Calculated properties

Q: What does SCAN give for Th3Pt4 (space group R-3) (remark: doubtful: it includes the strain energy of another functional's geometry)?
A: The formation energy is -1.4 eV per atom.

Task: estimate the r²SCAN result for a sheet of VPtSe3Te (space group Pm) (1 layer) (remark: doubtful: it includes the strain energy of another functional's geometry).
Answer: formation energy -0.6 eV per atom

Task: estimate the r²SCAN result for Sc2Pd2Pt2Zn3 (space group Cm).
Answer: formation energy -0.8 eV per atom

Task: estimate the PBEsol result for VIr3 (space group P63/mmc).
Answer: formation energy -0.5 eV per atom